DFT results

compound  symmetry  system  method  remark  result  measured
double perovskite barium indium tantalate  -  point defect N(O)  DD-RSH-CAM  further charges may be stable  transition level above valence band (0/-1) 2.82 eV; transition level below conduction band (0/-1) 4.33 eV  -
Rb₂Sb₂Se₃S  No. 1  point defect V(Rb), Wyckoff position 1a at (0.31, 0.71, 0.48), chemical potentials most favourable to the defect  r2SCAN+rVV10 with HSE06 band edges  -  formation energy with Fermi level at valence band top (charge +1) 0.44 eV; formation energy with Fermi level at valence band top (charge -1) 1.54 eV  -
BiSnSbO₆  No. 149  point defect Hᵢ  r2SCAN with HSE06 band edges  -  unpaired electrons (charge +1) 0.00; unpaired electrons (charge 0) 1; unpaired electrons (charge -1) 0.00  -
YNiAl₂  No. 63  (001)-oriented surface, top layer Al, then YNi  DFT-r2SCAN  -  work function 4.05 eV  -
Al₄SnO₇  No. 31  point defect Alᵢ, at the chemical potential limit most favorable to the defect  r2SCAN with HSE06 band edges  further charges may be stable  formation energy with Fermi level in mid gap 3.53 eV  -
ceria (ceric oxide)  No. 225  (331)-oriented surface, top layer O, then Ce, from the bulk band edges  DFT-HSE06  -  electron affinity 3.05 eV  CeO2 (Fm-3m): electron affinity = 4 eV (from conduction band minimum versus vacuum)
α-YPS  No. 2  (010)-oriented surface, top layer O (out of 3 O), then O, 2 O (out of 3 O) and Si, from the bulk band edges  DFT-r2SCAN  -  ionization energy 7.57 eV  -
CuTi(PO₄)₂  No. 11  (101̄)-oriented surface, top layer 2 O, then O, from the bulk band edges  DFT-HSE06  -  electron affinity 4.97 eV  -
Cu₂ZnGeTe₄  No. 82  point defect Li(Zn), at the chemical potential limit most favorable to the defect  r2SCAN+rVV10 with HSE06 band edges  -  formation energy with Fermi level in mid gap 0.22 eV  -
Li₆NBr₃  No. 73  point defect V(Br), 8d site (0.25, 0.23, 0)  DFT-HSE06  -  transition level above valence band (+1/0) 2.42 eV; transition level below conduction band (+1/0) 1.07 eV; transition level above valence band (0/-1) 3.05 eV; transition level below conduction band (0/-1) 0.44 eV  -
Sr2GeO4  Pna21  Cl on O's site, site 4a at 0.14 0.33 0.61  DFT-HSE06  -  transition level above valence band (+1/-1) 4.15 eV; transition level below conduction band (+1/-1) 1.32 eV  -
CaCrNiAs₂  No. 119  (101)-oriented surface, top layer As, then Ni  DFT-r2SCAN  -  work function 4.83 eV  -
Bi₂FeO₆  No. 136  (001)-oriented surface, top layer half a layer of FeO₂, then BiO₂  DFT-r2SCAN  -  outer atoms move out from slab middle (Fe) -0.26 Å  -
NiBi₂  No. 12  (201̄)-oriented surface, top layer half a layer of Bi, then Bi  DFT-r2SCAN  -  surface energy 0.24 J/m²  -
indium trifluoride  No. 167  -  r2SCAN with HSE06 band edges  only lower bounds  p type limit above valence band 0.55 eV; n type limit below conduction band -0.50 eV  -
Ga1.5Ag0.5O3  C2/m  random alloy  DFT-HSE06  The cell didn't keep the structure that is given, since its atoms moved up to 0.9 Å from their sites, so its values are those of a distorted form  theoretical band gap 1.02 eV  -
wurtzite GaN  P63mc  As on N's site next to Be on Ga's site  DFT-HSE06  As_N–Be_Ga(+4) can rearrange into a lower defect; As_N–Be_Ga(+4) has rearranged away from the named sites; As_N–Be_Ga(+4) may not be converged; As_N–Be_Ga can rearrange into a lower defect; shallow levels aren't counted  highest stable charge 4 e  -
Zn₀.₅Cd₀.₅Se  No. 186  substitutionally disordered alloy  r2SCAN+rVV10  -  formation energy -0.76 eV per atom  -
Pd₃Si  No. 62  point defect V(Si)×, in the silicon-rich limit  DFT-r2SCAN  -  unrelaxed formation energy 3.20 eV; change of net moment 0.0 μB  -
Ba2SiS4  Pnma  (101) surface, ending in 2 S over Ba and S  r2SCAN+rVV10  -  surface energy 0.63 J/m²  -
rhombohedral lanthanum aluminium oxide  No. 167  V(Al)–V(O)  DFT-HSE06  the host may rearrange around v_Al–v_O(+2)  net spin moment (charge +2) 1 μB  -
ZnS  -  As migration by the interstitial mechanism, zinc-blende, charge +1  DFT-r2SCAN  this method missed its lab check  migration barrier (in all three dimensions) 0.75 eV  -
EuZrSe₃  No. 62  Mn as a dilute alloying solute  DFT-r2SCAN  it replaces Zr  heat of solution at saturation 0.45 eV; change of volume -0.5 Å³ per solute atom; solute moment 4.3 μB  -
Sr2ScSbO6  P21/c  (10-1) surface, ending in O over O and O, from the bulk band edges  DFT-HSE06  -  electron affinity 1.74 eV  -